Simulation summary

Task: estimate the r²SCAN+rVV10 result for a gain peak (mostly the wag of NH2 bonded to two Si) in the infrared difference spectrum (after less before, reacting groups only, field normal to the surface, 20 cm-1 line width) of the step N-H* + MoF6 → N-MoF5* + HF on β-Si₃N₄(0001) with 6.0 NH₂/nm² and 6.0 NH/nm² (1.5 nm² per periodic cell) (remark: not checked against measurements; other bonds also changed, which the equation doesn't show; the product may have lower forms).
Answer: increase in infrared intensity per cell (equivalent single line of the same height) 17 km/mol

Q: What does LAK on r²SCAN geometries give for a Zn atom (bonded to 4 O; to 5 O without the defect; 3.21 Å from the defect) at interstitial H (charge -1; as H on metal; nearest metals Zn at 1.6 Å, In at 1.9 Å, Zn at 2.1 Å, Zn at 2.6 Å and Zn at 3.2 Å) in amorphous In-Zn oxide (In:Zn = 1:2) (remark: such values missed their lab check; a learned potential made the glass; usually not the lowest form at this charge)?
A: The zinc-67 quadrupolar coupling C_Q is 29.9 MHz.

Task: estimate the DFT-LDA result for wz-ZnO:Na,In with 25% Na and 25% In as percentages of all cation sites (zero stress, one Zn₂₄Na₁₂In₁₂O₄₈ special quasirandom structure (SQS)) (remark: the same calculation in HSE06 missed its lab check).
Answer: calculated bandgap energy (counting any defect levels) 0.3 eV

Q: What does DFT (r2SCAN) give for the V_Ru–Ar complex in tetragonal ruthenium dioxide (RuO₂) [No. 136] (Ar coordinated by 6 O) (remark: run without spin, though r2SCAN would give the crystal moments; rough, from a coarse k-mesh)?
A: The V_rel is 12.8 Å3.

Task: estimate the transition-state theory with Eckart tunneling on r²SCAN-D4//ωB97X-D3(BJ) result for the gas-phase ligand metathesis Co(acac)2 + BCl₃ → Co(acac)Cl + BCl₂OC(CH₃)(CHC(CH₃)(O)) (acac: acetylacetonate) (remark: not checked against measurements; overstated, as the saddle lies below the reactants).
Answer: log₁₀[k∞(100 °C)/(cm³ molec⁻¹ s⁻¹)] -11.6, log₁₀[k∞(200 °C)/(cm³ molec⁻¹ s⁻¹)] -12.3, log₁₀[k∞(300 °C)/(cm³ molec⁻¹ s⁻¹)] -12.7 and log₁₀[k∞(400 °C)/(cm³ molec⁻¹ s⁻¹)] -13.0

Q: What does hybrid DFT (HSE06) give for C on Si's site next to N on O's site in alpha-quartz SiO2 [P3221] (in its lowest form at each charge) (remark: not checked against measurements)?
A: The relaxation volume in charge state 0 is -32.5 Å3.

Q: What does LAK on r²SCAN geometries give for an H atom (of a hydroxyl; nearest O at 0.989 and 1.75 Å; its O has Zn at 2.02 Å (which has 4 O), In at 2.22 Å (6 O), In at 2.28 Å (6 O)) at interstitial H (charge -1; as a hydroxyl; nearest metals Zn at 2.3 Å, Ga at 2.6 Å, In at 2.7 Å, In at 2.7 Å and In at 2.8 Å) in amorphous In-Ga-Zn oxide (In:Ga:Zn = 1:2:1) (remark: such values missed their lab check, which had only other elements; a learned potential made the glass; metals trap two of the electrons, and in HSE06 such forms are almost never as stable as charge +1; includes a lasting rearrangement of the glass)?
A: The ²H NMR quadrupolar coupling parameter C_Q is 0.217 MHz and the η (EFG) is 0.06.

Task: estimate the hybrid DFT (HSE06) result for O vacancy with 2 added H atoms near the monoclinic HfO₂(001)/amorphous SiO₂ interface (z = 0.2 Å into m-HfO₂, with z = 0 at interface 1) (remark: one site in one model; this method missed its lab check).
Answer: Fermi-contact term A_iso for Hf-177, atom of highest spin density, q = -1 227.9 MHz

Task: estimate the DFT (r2SCAN) result for interstitial Mo in Ga7AlAs8 [F-43m] (an ordered alloy).
Answer: net atomic charge of Mo from Bader analysis, defect charge state +2 0.59 e, net atomic charge of Mo from Bader analysis, defect charge state +1 0.36 e and net atomic charge of Mo from Bader analysis, defect charge state 0 0.23 e

Task: estimate the DD-RSH-CAM result for interstitial Ag in InAl3P4 [P-43m] (an ordered alloy) (remark: a lower state may be missing; a charge may not be stable; a further charge may be stable; this method missed its lab check).
Answer: max. stable charge state q 1 e and minimum stable charge q_min -1 e

Task: estimate the PBEsol + transition-state theory with r²SCAN vibrations result for tetragonal tungsten disilicide (WSi₂) [No. 139] (stoichiometric composition) (remark: the same calculation in r2SCAN missed its lab check on diffusion in compounds; a lower path may exist; may not be converged with the cell's size).
Answer: Ea of the formula-unit net-transport diffusivity (not tracer) at 300 °C, ∥ c 8.31 eV, common logarithm of the c-axis net-transport diffusivity (not the tracer value) of whole formula units in cm²/s at 100 °C -109.7, common logarithm of the c-axis net-transport diffusivity (not the tracer value) of whole formula units in cm²/s at 300 °C -70.6 and common logarithm of the c-axis net-transport diffusivity (not the tracer value) of whole formula units in cm²/s at 400 °C -59.7

Q: What does TASK on r²SCAN geometries give for cubic diamond (Fd-3m) with 0.781% substitution of C by As (dopant density 1.4×10²¹ cm⁻³) (neutral dopants in a periodic supercell, undoped r2SCAN lattice parameters, without SOC) (remark: the same calculation in HSE06 missed its lab check)?
A: The rigid-band conductivity effective mass of the pure host at the same free-electron density is 0.386 m_e and the rigid-band unscreened plasma energy of the pristine host at equal electron density is 2.22 eV.

Task: estimate the result of a mean-field microkinetic model on r²SCAN+rVV10//rev-vdW-DF2 (worse than guessing on published processes) for the Mo((CH₃)₃CN)2(N(CH₃)₂)2-then-SiH₄ thermal ALD process for Mo₅Si₃ on Si-terminated Mo₅Si₃(110) (doses: 10 Pa for 2 s then 100 Pa for 10 s, with 5 s purges) (remark: this model missed its lab check; growth from the precursor alone may be false; the model has no sink for the precursor's carbon, so any that stays limits growth; saturation is unsure, as dense layers rebuild the surface; no growth of Mo5Si3, with solid Si3N4 favoured; that may be false, as this functional puts deposition too far uphill).
Answer: net Mo GPC at 400 °C 0.00 atoms/nm² and net Si GPC at 400 °C 0.00 atoms/nm²

Q: What does DFT (r2SCAN) give for an In atom (neighbours O at 2.03, 2.11, 2.13, 2.18 and 2.19 Å; nearest metal Ga at 3.18 Å; 2.44 Å from the defect) at an O vacancy (charge +2; the missing O was bonded to 2 In and 2 Ga; nearest metals Ga at 2.3 Å, In at 2.4 Å, Ga at 2.4 Å, In at 2.4 Å and Ga at 3.3 Å) in amorphous oxide of In and Ga in the atomic ratio 1:2 (remark: not checked against measurements; a learned potential made the glass; without the cell's charged background, about 0.2 eV higher per unit of positive charge; with the core hole its sign may differ)?
A: The initial-state In 1s core-level binding energy shift relative to the In average in the defect-free film is 0.12 eV and the initial-state ΔBE(In 1s) vs. the same atom without the defect is 0.45 eV.

Q: What does r²SCAN+rVV10 give for one N2 molecule in HfAl₂O₅ in non-crystalline form (at one cell's bottleneck, in a ring of 4 Al, 1 Hf and 5 O atoms, centred 1.92 Å from the nearest atom of the undisturbed glass, closest contact N to Hf 2.29 Å, at the transition state) (remark: a learned potential made the glass; for the intact gas, which may also react with the glass)?
A: The overall charge on the molecule by Bader partitioning is -0.24 e, the length of the intramolecular bond (r_intra) is 1.126 Å, the max. atomic displ. (host atoms) is 0.43 Å and the strain energy of the glass network is 1.41 eV.

Task: estimate the HSE06 at r²SCAN's lattice result for C substituting for As next to Te substituting for As in zinc-blende gallium arsenide [No. 216] (charge 0, Cs symmetry, local vibrational mode: the 2nd highest of 3).
Answer: harmonic wavenumber for a supercell of 64 lattice sites with single-k-point sampling 584 cm^-1

Task: estimate the r²SCAN-D4/SMD//B3LYP-D4 result for the breaking of the Hf-O bond by H₃PO₄(aq) in hafnium silicate modeled as the cluster Hf(OSiH₃)₂(OH)-OSiH₃ (explicit solvation by 3 further H2O, 1 mol dm⁻³ etchant, mechanism in which the metal first coordinates the new ligand) (remark: this method missed its lab check; includes the metal's uptake of water; the metal may hold too few waters; forms with a further bridge, which can be much lower, were left out).
Answer: Gibbs free energy of the product complex relative to the separated reactants at 25 °C -57.6 kJ/mol

Q: What does PBEsol on HSE06 geometries give for P on Si's site next to vanadium (V, which isn't a vacancy) on Si's site in 4H-SiC [P63mc] (4H polytype, charge 0, spin 1, on the quasi-cubic site of Si and the quasi-cubic site of Si, about C1 symmetry, nucleus: P with 4 C at 1.76 to 1.83 Å, part of the defect, 3.11 Å from the atom with the most spin)?
A: The spin density integrated over the atom's Voronoi cell is 0.020 electrons.

Q: What does r²SCAN+rVV10 on r²SCAN geometries give for the recoil ejection of SO2 from the surface of monolayer of MoS2, then modified (added O: 11.5 per nm²) (kick along the outward normal to the group SO2 as a whole, which has 2 S-O bonds to the surface and whose S lies 3.55 Å below the highest atom, 1.40 nm² cell at 0 K) (remark: not checked against measurements)?
A: The unrelaxed removal energy of neutral SO₂ (all atoms fixed) is 4.97 eV.

Q: What does G0W0@ωB97X-D3(BJ)//ωB97X-D3(BJ) give for gaseous BH2(OMe) (name: methoxyborane) (remark: not checked against measurements)?
A: The binding energy of occupied level 8 counted down from the HOMO, degenerate levels counted once is 23.4 eV and the binding energy of occupied level 9 counted down from the HOMO, degenerate levels counted once is 32.2 eV.

Task: estimate the DFT (r2SCAN) result for As_Si at the NiSi₂(111) (Si-terminated)/TaN(0001) (WC-type, Ta-terminated) coincidence interface (0.88 nm² of interface per solute atom, surface cell ratio 7:12, relative rotation 10.9°, residual TaN strain -1% / -1%) (remark: not checked against measurements; an idealized interface, with no sites tried inside the TaN; the host has moments that may be an artifact; the conductor would break within itself first).
Answer: solute energy on the TaN fracture surface minus that on a substitutional site in bulk NiSi₂ -2.83 eV

Q: What does harmonic transition-state theory on optB88-vdW//rev-vdW-DF2 give for the reaction Ta(NH2)Cp(CO)2* → TaCp(CO)2* + NH2* on N-terminated ε-TaN(10-11) (remark: the same calculation in rev-vdW-DF2 missed its lab check on barriers; a pose with a barely broken bond is lower; further bonds break past the saddle)?
A: The log₁₀(k_−1/s⁻¹), reverse step, per site with θ = 1 for each reacting adsorbate, T = 300 °C is 2.5.

Q: What does r²SCAN on r²SCAN+rVV10 geometries give for a Cl atom (in Cl2MoO; bonded to Mo) of reacted MoOCl4 (split into Cl2MoO (on Rh) and 2 × Cl (on Rh)) on Rh(111) (clean surface) (surface coverage 1.01 nm⁻²) (remark: other products may be lower)?
A: The ground-state QTAIM charge of Cl is -0.50 e, the Bader atomic charge q(Cl) in the core-hole final state, hole charge counted is 0.03 e and the change in adsorbate Bader electron population from the ground state to the core-hole state (overestimates electron transfer) is 0.87.

Task: estimate the PBEsol on HSE06 geometries result for Ca substituting for Al next to Si substituting for Al in 2H-aluminum nitride (q = +1, S = 1/2, approximately C1 symmetry).
Answer: summed spin population Σρ(Al) 0.01 electrons, summed spin population Σρ(Ca) 0.05 electrons, summed spin population Σρ(N) 0.94 electrons and summed spin population Σρ(Si) 0.00 electrons

Task: estimate the DFT (PBEsol) result for O diffusion along the Σ = 5 symmetrical [001] tilt boundary on the (210) plane in body-centred cubic Nb (remark: the same calculation in r2SCAN missed its lab check).
Answer: E(substitutional O) − E(most stable O state there) 1.37 eV and interstitial O energy relative to the most stable O site there 0.00 eV

Q: What does RPBE on r²SCAN geometries give for Pd_Zr substitutional defect in amorphous Ni₅₀Zr₅₀ (averaged over the different sites) (remark: not checked against measurements; a learned potential made the glass; only 1 site gave a value; sites were chosen for an easy hop of the host's atom)?
A: The impurity–vacancy binding energy with a neighboring V_Zr (positive values mean attraction) is -0.21 eV and the migration barrier into a neighboring Zr vacancy is 0.52 eV.

Task: estimate the LAK on r²SCAN geometries result for SrTiO₃ in the cubic Pm-3m structure with 6.25% of the Ti atoms replaced by Nb (1.0×10²¹ cm⁻³) (neutral dopants in a periodic supercell, undoped r2SCAN lattice parameters, without SOC) (remark: not checked against measurements; forms that distort the whole host were lower).
Answer: ΔE on doping of the lowest split VBM level -0.173 eV, Bloch spectral weight of the lowest level of the split VBM 9 %, doping-induced shift of the second-lowest sublevel of the split valence band edge -0.060 eV and spectral weight (SW) of the second lowest of the levels split from the top of the valence band 90 %

Q: What does rev-vdW-DF2 give for the band of the O-H stretch of hydrogen-bonded OH bonded to two Al (2 modes per cell) at the reacting site before the step O-H* + Ru(EtCp)2 → O-Ru(EtCp)* + EtCpH on hydroxylated α-Al2O3(0001), with 15.3 bridging OH per nm² (1.4 nm² cell)?
A: The average length of the bonds undergoing the stretching vibration is 0.986 Å.

Task: estimate the RPBE on rescaled r²SCAN geometries result for S trapped at a vacancy of Ir in IrSi [Pnma] (S next to 4 Si and 1 Ir, including the vacancy's formation, S taken from S2 gas, removed Ir referred to the pure element) (remark: not checked against measurements).
Answer: solution energy E_sol excluding zero-point energy 1.89 eV and energy of dissolution (r2SCAN ZPVE included) 1.93 eV

Task: estimate the DD-r²SCAN result for the Te–vacancy pair in diamond cubic silicon [No. 227] (lowest-energy structure taken separately for each charge) (remark: the spin is unsure).
Answer: (0/-1) charge transition level above the VBM 0.95 eV, linear pressure coefficient of ε(0/-1) − E_VBM -27 meV/GPa and pressure coefficient of EC − ε(0/-1) 10 meV/GPa

Q: What does HSE06-D3(BJ)//r²SCAN+rVV10 give for the reaction AsH3(g) + CH3* → AsH2* + CH4(g) (exchange with a surface group; the molecule's H atom bonds to the surface group's C atom, and the rest of the molecule stays on the surface) at a surface In atom at the trench's edge on otherwise clean (001) surface of InAs in the β2(2×4) structure (H adsorbed on a neighbouring As atom, 2.96 nm² slab cell) (remark: not checked against measurements)?
A: The precursor-state adsorption energy before reaction (negative = bound) is -0.77 eV, the overall reaction energy, from separated reactants to separated products is -0.83 eV, the overall reaction energy at the best site found, separated reactants to separated products is -1.28 eV, the reaction energy to the adsorbed product state, referenced to the separated reactants, before desorption is -1.11 eV and the product desorption energy is 0.29 eV.

Task: estimate the r²SCAN with semicore states result for a Zn atom (bonded to 3 O at 1.84 to 1.97 Å) in amorphous oxide of Ga and Zn in the atomic ratio 1:1 (no defects, quench #3) (remark: such values missed their lab check; a learned potential made the glass).
Answer: zinc-67 quadrupolar coupling C_Q 50.0 MHz